Calculated properties

1. YTa3O9 (P21/m), oxygen vacancy, site multiplicity 2, Wyckoff letter e, coordinates 0.1 0.25 0.98: r2SCAN with HSE06 band edges (remark: further charges may be stable; By its imaginary polar vibration the perfect crystal would distort at 0 K, and these numbers are for the undistorted form) transition level above valence band (+2/+1) 4.74 eV, transition level below conduction band (+2/+1) 0.15 eV
2. Na5CoO2S (P4/mmm), (100) surface, ending in Na3CoO2 over Na2S, from the bulk band edges: HSE06 ionization potential 4.51 eV
3. sodium ditellurite (Na2Te2O5) (C2/c), tellurium on the sodium site, 8f (0.17, 0.01, 0.71): r2SCAN with HSE06 band edges (remark: further charges may be stable) zero phonon line (hole capture at charge -1) 2.24 eV, relaxation energy (hole capture at charge -1) 0.98 eV, mean phonon energy (hole capture at charge -1) 37 meV, lower bound on the Huang Rhys factor (hole capture at charge -1) 27.0, classical barrier to nonradiative capture (hole capture at charge -1) 0.40 eV, emission peak if radiative (hole capture at charge -1) 1.26 eV
4. ordered Hf0.875Ti0.125O2 (P1), small hole polaron: r2SCAN trapping energy 0.65 eV, level above valence band 1.83 eV, distortion energy 1.18 eV
5. rutile GeO2 (P42/mnm), vacancy of Ge next to interstitial H: PBE0 (remark: v_Ge–H_i can rearrange into a lower defect) transition level above valence band (-2/-3) 2.11 eV
6. C12H8Br2FeN4 (Pnnm), (010)-oriented surface, outermost layer N, subsurface H, from the bulk band edges: HSE06 electron affinity 3.86 eV
7. Zn3BeTe4 (P-43m), tellurium self-interstitial, at the chemical potential limit most favorable to the defect: r2SCAN+rVV10 with HSE06 band edges formation energy with Fermi level at valence band top (charge +2) 2.53 eV, formation energy with Fermi level at valence band top (charge +1) 2.45 eV, formation energy with Fermi level at valence band top (charge 0) 2.79 eV, formation energy with Fermi level at valence band top (charge -1) 5.07 eV, formation energy with Fermi level at valence band top (charge -2) 6.93 eV
8. Cd2GeP4 (Pnma), phosphorus-site selenium, 4c position, (x, y, z) = (0.1, 0.25, 0.96), growth chemical potentials minimizing the defect's E_form: r2SCAN with HSE06 band edges formation energy with Fermi level in mid gap 0.71 eV
9. Ta6VPt (Pm-3), (110)-oriented surface, outermost layer 2 Ta, subsurface 2 Ta and 2 Ta: r2SCAN work function 3.68 eV
10. ordered Mg0.8Cd0.2S (I-4m2), magnesium vacancy, Wyckoff 4e, fractional coordinates (0, 0, 0.4), defect formation energy minimized over allowed chemical potentials: r2SCAN with HSE06 band edges (remark: further charges may be stable) formation energy with Fermi level at valence band top (charge +4) 0.68 eV, formation energy with Fermi level at valence band top (charge +3) 0.86 eV, formation energy with Fermi level at valence band top (charge +2) 0.90 eV, formation energy with Fermi level at valence band top (charge +1) 2.32 eV, formation energy with Fermi level at valence band top (charge 0) 3.09 eV, formation energy with Fermi level at valence band top (charge -1) 3.90 eV
11. tilasite (CaMg(AsO4)F), calcium vacancy: r2SCAN with HSE06 band edges zero phonon line (electron capture at charge -1) 3.99 eV, relaxation energy (electron capture at charge -1) 1.61 eV, mean phonon energy (electron capture at charge -1) 59 meV, lower bound on the Huang Rhys factor (electron capture at charge -1) 27.2, classical barrier to nonradiative capture (electron capture at charge -1) 0.88 eV, emission peak if radiative (electron capture at charge -1) 2.38 eV
12. C22H34Co2N2O20 (P-1), (100)-oriented surface, outermost layer O (out of CO), subsurface half a plane of H, O, CO, half a plane of H, H, C (out of CO) and C, from the bulk band edges: r2SCAN+rVV10 ionization potential 5.75 eV
13. NaYRuH6 (F-43m), ruthenium-site cobalt: r2SCAN with HSE06 band edges (remark: further charges may be stable) transition level above valence band (+1/0) 3.12 eV, transition level below conduction band (+1/0) 0.83 eV, transition level above valence band (0/-1) 3.30 eV, transition level below conduction band (0/-1) 0.65 eV
14. barium zinc niobate (Ba3ZnNb2O9) (P-3m1), oxygen-site nitrogen, 6i site at (0.17, 0.83, 0.68), under the growth conditions most favorable for the defect: r2SCAN with HSE06 band edges (remark: further charges may be stable) formation energy with Fermi level in mid gap 2.08 eV
15. barium hexafluoroiridate(IV) (BaIrF6) (R-3), (14-50)-oriented surface, outermost layer F (out of BaIrF2), subsurface half a plane of F, half a plane of F, BaIrF (out of BaIrF2) and 2 F, from the bulk band edges: HSE06 ionization potential 8.41 eV
16. 3C-SiC (F-43m), P on Si's site next to a vacancy of C: HSE06 (remark: shallow levels aren't counted) highest stable charge 3 e, lowest stable charge 0 e
17. Ba2Ge2Te5 (Pna21), tellurium-site iodine, site at 0.08 0.7 0.55, multiplicity 4, Wyckoff letter a: r2SCAN+rVV10 with HSE06 band edges transition level above valence band (+1/0) 1.08 eV, transition level below conduction band (+1/0) 0.26 eV, transition level above valence band (0/-1) 1.15 eV, transition level below conduction band (0/-1) 0.20 eV
18. L12 NbIr3, neutral iridium vacancy, Ir-rich regime: r2SCAN unrelaxed formation energy 3.28 eV, change of net moment 0.0 μB
19. 2H-aluminum nitride, aluminum-site titanium, at the chemical potential limit most favorable to the defect: r2SCAN with HSE06 band edges formation energy with Fermi level in mid gap 1.16 eV
20. Cu2ScO4 (I41/a), (211)-oriented surface, outermost layer O, subsurface ScO, from the bulk band edges: r2SCAN ionization potential 5.38 eV
21. KCeSiS4 (P21/m), (011) surface, ending in KS over S: r2SCAN+rVV10 surface energy 0.35 J/m²
22. Ni0.5As1.5Se3 (P21/c), randomly mixed alloy: r2SCAN+rVV10 (remark: The cell didn't keep the structure that is given, since its atoms moved up to 0.9 Å from their sites, so its values are those of a distorted form) mixing energy 93.6 meV/atom, interaction parameter 1.248 eV per shared site, net spin moment 0.07 μB/atom, density 5.18 g/cm³, volume above Vegard's law 0.4 %
23. Ba0.214Sr1.786In2O5 (Ima2), random alloy: r2SCAN volume 15.8 Å³ per atom
24. vacancy-ordered double perovskite rubidium hexabromopalladate (Fm-3m), (331)-oriented surface, outermost layer 2 Br (out of RbBr3), subsurface RbBr (out of RbBr3) and Pd: r2SCAN+rVV10 filled surface states above valence top 0.14 eV, tensile surface stress averaged over directions 0.1 N/m